Calculated properties

Formula	Symmetry	System	Theory	Remark	Maximum zone-center phonon frequency (no LO-TO splitting) [cm⁻¹]
HfRuI6	P-31m	under biaxial strain of +1.5% in the (0001) plane	LDA	without LO-TO splitting	215